Simulation summary

Calculations on a V_Nb[0] center in TaNbO5 in C2 (pure-element reservoirs, 28-atom supercell) with vdW-DF (remark: doubtful: it includes the strain energy of another functional's geometry) yield an energy of formation of 12.74 eV.